Simulation summary

Within LAK on r2SCAN geometries, an In atom (bonded to 6 O; 3.95 Å from the defect) at an O vacancy (charge +2; the missing O was bonded to 1 In, 1 Ga and 1 Zn; nearest metals In at 2.1 Å, Zn at 2.2 Å, Ga at 2.4 Å, Zn at 2.9 Å and Zn at 3.0 Å) in a-InGaZnO4 (remark: such values missed their lab check, which had only other elements; a learned potential made the glass) is found to have a quadrupole coupling C_Q of ¹¹⁵In of 309 MHz.